Formula & Symmetry & Theory & Remark & Mixing enthalpy with respect to Pm-3m Cu₃N and Pm-3m Na₃N [meV/atom] \\
\hline
tetragonal Na₅CuN₂ & #139 & PBEsol & doubtful: the cell and its end members may not have kept one structure & -93.67 \\